First-principles data

Formula	Symmetry	Case	Functional	Remark	Result
K$_{7}$Ta(SO$_{4}$)$_{6}$	No. 148	-	r²SCAN	-	maximum polar-mode LO frequency ω$_{LO}$ 1266 1/cm
Sr$_{2}$AlVO$_{5}$	No. 46	-	r2SCAN+U and HSE06	-	piezoelectric stress coefficient e$_{33}$ maximized over crystal orientation 0.48 C/m2; maximum longitudinal piezoelectric strain coefficient 3.3 pC/N; max. shear d coefficient 6.0 pC/N; absolute value of the hydrostatic piezoelectric modulus d$_{h}$ 2.0 pC/N; longitudinal g$_{max}$ 32.6 mV m/N; largest electromechanical coupling k_t² 1.1 %
BaGaPO	No. 156	-	r²SCAN	-	averaged Ba self-IFC 101 N/m; averaged Ga self-IFC 173 N/m; averaged P self-IFC 126 N/m; averaged O self-IFC 145 N/m
EuMg2Bi2	P-3m1	-	PBEsol+U	-	maximum polar-mode LO frequency ω$_{LO}$ 234 1/cm
TaW	No. 74	-	r²SCAN	-	dω/dP of the highest-frequency phonon 1.8 cm-1/GPa; Grüneisen parameter of the highest-frequency mode 2.22; minimum of −∂ln ω$_{i}$/∂ln V over modes with ω$_{i}$ ≥ 50 cm-1 1.2; bulk modulus B 255 GPa
Ba$_{4}$Ru$_{3}$O$_{10}$	No. 64	-	r²SCAN	-	averaged Ba self-IFC 88 N/m; averaged Ru self-IFC 505 N/m; averaged O self-IFC 160 N/m
Ca$_{2}$MgBiSb	No. 36	-	r2SCAN+rVV10 and r2SCAN	-	vibrational frequency with the highest IR intensity 149 1/cm; intensity of the strongest infrared line 423 km/mol; ΣI_IR 1488 km/mol; maximum polar-mode LO frequency ω$_{LO}$ 273 1/cm
CuHg$_{2}$GaS$_{4}$	No. 82	-	r2SCAN + SOC	The undoped crystal's own electrons and holes change the coefficient by 10 μV/K or more up to 10¹⁸ per cm³ at 300 K, up to 10²⁰ at 600 K and up to 10²⁰ at 900 K, and the second set's often at heavier doping and lower temperature too. Those values, of which some even have their sign reversed, hang on the gap, and on giving electrons and holes the same relaxation time. r2SCAN usually makes a gap too narrow. HSE06 gives these bands a gap of 0.97 eV	Seebeck coefficient S of the undoped material at 300 K -215 uV/K; Seebeck coefficient S of the undoped material at 600 K -116 uV/K; Seebeck coefficient S of the undoped material at 900 K -92 uV/K
Pr$_{2}$SiO$_{4}$(CN$_{2}$)	No. 2	-	r²SCAN	-	cell volume per atom 13.7 Å³/atom
LaCuTeS	No. 14	-	r²SCAN	-	Fröhlich polaron constant α of conduction electrons 0.855; polaronic binding energy of a conduction electron 19 meV; polaron effective mass m*$_{p}$ (electron) 0.49 mₑ; hole Fröhlich parameter α$_{h}$ 0.831; E$_{bind}$ of the hole polaron 19 meV; effective mass of the hole polaron 0.50 mₑ
Zn$_{2}$PdO$_{4}$	No. 74	hole transport	HSE06 + SOC	-	(PF/τ)_max (300 K) 6.9 ×10¹⁰ W/(m K² s); (PF/τ)_max (600 K) 20 ×10¹⁰ W/(m K² s); (PF/τ)_max (900 K) 35 ×10¹⁰ W/(m K² s)
LaVO$_{4}$	No. 88	at 300 K	r²SCAN	-	κ$_{ph}$ ∥ a 5.4 W/mK; κ$_{ph}$ ∥ b 5.4 W/mK; c-axis lattice thermal conductivity 4.1 W/mK
BaNiAtO6	C2	-	r2SCAN+U	without LO-TO splitting	maximum zone-center phonon frequency (no LO-TO splitting) 654 1/cm
Sr$_{3}$Cu$_{2}$Fe$_{2}$O$_{5}$Se$_{2}$	No. 139	-	r²SCAN	-	√⟨u²⟩ per Cartesian component for Sr at 298 K 0.093 Å; √⟨u²⟩ per Cartesian component for Cu at 298 K 0.137 Å; √⟨u²⟩ per Cartesian component for Fe at 298 K 0.072 Å; √⟨u²⟩ per Cartesian component for O at 298 K 0.098 Å; √⟨u²⟩ per Cartesian component for Se at 298 K 0.092 Å
Y2MoO6	P42/mnm	-	r²SCAN	-	Fröhlich polaron constant α of conduction electrons 3.84; polaronic binding energy of a conduction electron 308 meV; polaron effective mass m*$_{p}$ (electron) 6.0 mₑ; hole Fröhlich parameter α$_{h}$ 3.70; E$_{bind}$ of the hole polaron 298 meV; effective mass of the hole polaron 5.5 mₑ
Ni2Mo3O8	P63mc	-	r2SCAN+U	-	r.m.s. amplitude of thermal vibration of Ni along the c-axis at T = 298 K 0.064 Å; rms displacement of Ni perpendicular to c at 298 K 0.072 Å; r.m.s. amplitude of thermal vibration of Mo along the c-axis at T = 298 K 0.060 Å; rms displacement of Mo perpendicular to c at 298 K 0.053 Å; r.m.s. amplitude of thermal vibration of O along the c-axis at T = 298 K 0.073 Å; rms displacement of O perpendicular to c at 298 K 0.070 Å